Computed values

With rigid-ion Morse (force field), we obtain for Ba2TiSiO6 (space group Fm-3m) a c11 of 167.5 GPa, a c12 of 185.9 GPa and a c44 of 156.8 GPa.
With LDA, we obtain for B2 TiOs an electronic density of states near the Fermi level (within about 0.2 eV) of 0.201 states/eV per atom and an average band velocity magnitude at EF of 7.612 10⁵ m/s.
Calculations on CuZn₅O₆ (space group P31m, trigonal) with PBE yield a D_calc of 5.446 g/cm^3, a nearest-neighbor distance averaged over all atoms of 1.998 Å, an a-axis length of 5.688 Å, a unit cell dimension c of 5.293 Å and an average of the 4 shortest interatomic distances from the Cu site of 2.010 Å.
With PBEsol, we obtain for MgHfY₂ (space group Pmm2, orthorhombic) (at 8 GPa) an electronic density of states near the Fermi level (within about 0.2 eV) of 1.196 states/eV per atom.
Calculations on PtAu (space group Fd3̄m, cubic) with RPBE (remark: doubtful) yield a ΔE relative to the R3̄m configuration of 2.452 meV/atom.
Calculations on NbWS₂Te₂ (space group P6̄m2, hexagonal) ((0001)-plane biaxial strain: -2.4%) with rev-vdW-DF2 yield an atomic volume of 21.1 Å³ per atom.
Calculations on AgBaBi (space group P-6m2) with PBE yield a lowest ω_opt(Γ) (< 0 if imaginary) of 37.34 cm^-1.
With LDA, we obtain for Sr₃Si₂P₄ (space group C2/c, monoclinic) a hole conductivity effective mass (directional harmonic mean) of 1.586 mₑ.
Calculations on Sc₂AlN₃ (space group Immm, orthorhombic) ((001)-plane biaxial strain: -0.5%) with r2SCAN yield a calculated E_gap of 0.85 eV.
Calculations on PbRuO3 (space group Pm-3m) (at 7.5 GPa) with r2SCAN yield a N(EF) of 0.267 states/eV per atom, a spin polarization near the Fermi level of -48.94 % and a maximum local spin moment of 1.128 Bohr magnetons.
Calculations on Li7SbO6 (space group R3) (+1.2% shear strain between [1-100] and [11-20]) with HSE06@PBE yield a calculated E_gap of 5.51 eV.
Calculations on an atomically thin sheet of ZrSnSe₄ (in-plane εxx = εyy = -1.6%) with PBE+SOC yield an electronic density of states near the Fermi level (within about 0.2 eV) of 0.191 states/eV per atom.
With PBEsol, we obtain for GaAs (space group P63/mmc) a D_calc of 6.323 g/cm^3, a nearest-neighbor distance averaged over all atoms of 2.669 Å, an a-axis length of 3.713 Å, a unit cell dimension c of 6.362 Å and a minimum distance from Ga to any other atom of 2.669 Å. Experiment gives GaAs (cubic, F-43m) a density of 5307 kg/m³ (single crystal).
Calculations on CaH2O2 (space group P-3m1) (+1.5% biaxial strain in the (0001) plane) with PBE0 yield a calculated E_gap of 6.62 eV.
Calculations on α-ThSi2-type calcium disilicide with PBEsol yield a ρ0λ along c of 30.52 10⁻¹⁶ Ω m² and an E − E(R3̄m, form 1) of -7.42 meV/atom.
With r2SCAN, we obtain for rock-salt palladium hydride ((001) plane strained biaxially by +1.6%, remaining dimensions unchanged) a calculated E_gap of 0.00 eV. Experimentally, unstrained PdH (Fm-3m) has a band gap of 0 eV (a metal, no gap).
With PBE+U, we obtain for GdCr₄Si₂ (space group P4₂/mnm, tetragonal) a maximum local spin moment of 6.910 Bohr magnetons.
With LDA, we obtain for ordered Sn₀.₇₅Ge₀.₂₅O (space group Cm, monoclinic) an atomic volume of 16.0 Å³ per atom.
With PBEsol, we obtain for ordered Cd₀.₅Zn₀.₅Sc₂O₄ (space group F4̄3m, cubic) an atomic volume of 12.4 Å³ per atom.
Calculations on HfNbO4 (space group P-4m2) with LAK (remark: doubtful: it includes the strain energy of another functional's geometry) yield a ΔHf of -3.27 eV atom⁻¹.
Calculations on Y2AgGa (space group P4/mmm) (at 6 GPa) with LAK yield an atomic volume of 22.7 Å³ per atom.
Calculations on ordered Ta₀.₅Nb₀.₅As₀.₅P₀.₅ (space group Pmm2, orthorhombic) ((001)-plane biaxial strain: -0.75%) with PBE yield a strain energy per atom of 2.246 meV/atom and an average of the two in-plane principal stresses (tension taken as positive) of -2.658 GPa.
With PBE, we obtain for Co₃Ni₂Si₁₀ (space group I4/mmm, tetragonal) an atomic volume of 12.9 Å³ per atom.
Calculations on ordered WS₁.₅Se₀.₅ (space group R3m, rhombohedral) with PET-OMat-S (machine-learned potential) (remark: doubtful: it includes the strain energy of another functional's geometry) yield a ΔHf of -0.72 eV atom⁻¹.